Computed values

DFT (PBEsol) run on ordered Pt3Sn0.5Si0.5 in P4/mmm, #123, external pressure of 1.5 GPa finished: volume = 15.2 Å³/atom
SevenNet-l3i5 (machine-learned potential) run on Sc2GaN3 in P-3m1, #164, at the lattice parameters of Sc2AlN3 finished: shear modulus (Hill average) = 101.4 GPa, Young's modulus (Hill average) = 265.5 GPa, elastic constant C11 = 408.0 GPa, elastic constant C12 = 169.2 GPa, elastic constant C13 = 128.1 GPa, elastic constant C33 = 428.2 GPa
DFT (PBE) run on ZrVN2 in P4/mmm, #123 finished: density of states within about 0.2 eV of the Fermi level = 0.707 states/eV per atom, mean Fermi velocity = 3.863 10⁵ m/s
optB86b-vdW run on SnSe, sheet finished: calculated smallest direct gap = 0.875 eV
PBE+U run on Mg4V6WO16 in I-43m, #217 finished: lattice constant a = 9.408 Å
DFT (r2SCAN) run on delafossite copper tantalum nitride, biaxial ε∥ = -0.8%, (10-10) plane finished: calculated smallest direct gap = 1.004 eV
PET-OMat-S (machine-learned potential) run on RuCoPtSi6 in P-3m1, #164, P-3m1 ordered phase, 33% dissimilar pairs finished: shear modulus (Hill average) = 37.59 GPa, Young's modulus (Hill average) = 104.4 GPa, highest zone-centre vibration of the computed cell = 357.5 cm⁻¹, energy relative to the P3m1 order = 2.980 meV/atom, Poisson's ratio (Hill average) = 0.389, longitudinal speed of sound in a polycrystal = 5.622 km/s
DFT (PBEsol) run on zinc-blende GaN in F-43m finished: calculated smallest direct gap = 1.503 eV; vs lab value: band gap = 3.3 eV (zincblende, 0 K)